## Ca2In4SO7 [R3m]
HSE06 results
remark: doubtful: it includes the strain energy of another functional's geometry
enthalpy of mixing ΔH_mix from the Fd3̄m end members CaIn₂O₄ and CaIn₂S₄: 54.03 meV per atom